La<sub>2</sub>CoAg (P2<sub>1</sub>/m), -1.5% uniaxial strain parallel to [010]; r²SCAN; maximum distance from La to its first-shell neighbors: 2.949 Å